Calculated properties

With PBEsol, we obtain for Al₂PSb [P-4m2] ([110] axis strained uniaxially by +1.2%) (remark: without LO-TO splitting) a maximum zone-center phonon frequency (no LO-TO splitting) of 381 cm-1.

With PET-OMAD-S (machine-learned potential), we obtain for YLi₅ [P6/mmm] a volume per atom of 22.0 A^3/atom.

Calculations on alpha-rhombohedral B (biaxially strained by -3% in the (0001) plane) with r2SCAN0 yield a theoretical smallest valence-to-conduction band gap at the same k-point of 2.475 eV. As measured, B (amorphous) has a smallest direct gap of 2.08 eV (298 K, onset of direct absorption, tentative assignment, 0.37 um film, optical absorption).

Calculations on YPO4 [I41/amd] (on the lattice of YVO4) with PBE yield a lowest Γ-point phonon frequency excluding acoustic modes (imaginary reported as negative) of 134.1 cm-1.